SrSb2S4 (P21/c)
functional: r²SCAN+rVV10
formation energy from the elements: -0.97 eV/atom

La2ZnRuO6 (R-3)
functional: r2SCAN meta-GGA
formation energy from the elements: -2.57 eV/atom

C16H12I2MnN8 (C2/c)
functional: r²SCAN+rVV10
formation energy from the elements: -0.02 eV/atom

YAl2Sn (P4/mmm)
functional: r2SCAN meta-GGA
formation energy from the elements: -0.38 eV/atom

K3IBr6 (P21/c)
functional: r²SCAN+rVV10
formation energy from the elements: -1.18 eV/atom

MgAuZn4 (F-43m)
functional: r2SCAN meta-GGA
formation energy from the elements: -0.16 eV/atom

BaMgZn2Br8 (P-3)
functional: r²SCAN+rVV10
formation energy from the elements: -1.53 eV/atom

Ca6S5 (C2/m)
functional: r²SCAN+rVV10
formation energy from the elements: -2.21 eV/atom

LaY2In2 (P-1)
functional: r2SCAN meta-GGA
formation energy from the elements: -0.47 eV/atom

germania (C2)
functional: r2SCAN meta-GGA
formation energy from the elements: -1.74 eV/atom
measured: GeO2 (phase not stated): formation enthalpy -536.8 kJ/mol (298 K)

Nb6Mo5Pt (Immm)
functional: r2SCAN meta-GGA
formation energy from the elements: -0.23 eV/atom

NaCuMnTe2 (P3m1)
functional: r²SCAN+rVV10
formation energy from the elements: -0.59 eV/atom

Ru2ZrGe (Fm-3m)
functional: r2SCAN meta-GGA
formation energy from the elements: -0.66 eV/atom

Ba2ScAu3Sb4 (P-4m2)
functional: r²SCAN+rVV10
formation energy from the elements: -0.77 eV/atom

Sr2YbTaO6 (P21/c)
functional: r2SCAN meta-GGA
formation energy from the elements: -3.38 eV/atom

PbEuTeO6 (P312)
functional: r2SCAN meta-GGA
formation energy from the elements: -1.66 eV/atom

Pb4LaSb3O13 (R3m)
functional: r2SCAN meta-GGA
formation energy from the elements: -1.77 eV/atom

RbNaPu2Br8 (P2/m)
functional: r²SCAN+rVV10
formation energy from the elements: -1.87 eV/atom

Hf3CBi (Cmcm)
functional: r2SCAN meta-GGA
formation energy from the elements: -0.58 eV/atom

Ni4Cu2Al (P21/m)
functional: r2SCAN meta-GGA
formation energy from the elements: -0.17 eV/atom

NbCo4Al5 (P4/mmm)
functional: r2SCAN meta-GGA
formation energy from the elements: -0.50 eV/atom

VMn6Ga3 (P21/m)
functional: r2SCAN meta-GGA
formation energy from the elements: -0.19 eV/atom

Tl4TeBrF (P21/m)
functional: r²SCAN+rVV10
formation energy from the elements: -0.92 eV/atom

Sr3Cu2RuO9 (P-3m1)
functional: r²SCAN+U
formation energy from the elements: -1.82 eV/atom

Y12Ni5Sn (Immm)
functional: r2SCAN meta-GGA
formation energy from the elements: -0.36 eV/atom

KAgPuCl5 (C2/c)
functional: r²SCAN+rVV10
formation energy from the elements: -1.94 eV/atom

Ba11Os4O24 (I41/a)
functional: r2SCAN meta-GGA
formation energy from the elements: -2.36 eV/atom

stage-2 LiC12
functional: r²SCAN+rVV10
formation energy from the elements: -0.02 eV/atom

Ba4PbTeBr2 (P2/m)
functional: r²SCAN+rVV10
formation energy from the elements: -1.71 eV/atom

CaMnRhP2 (I-4m2)
functional: r2SCAN meta-GGA
formation energy from the elements: -0.97 eV/atom

RbKSnSe2S (P-1)
functional: r²SCAN+rVV10
formation energy from the elements: -1.08 eV/atom

Cs5At2Cl3 (C2/m)
functional: r²SCAN+rVV10
formation energy from the elements: -1.99 eV/atom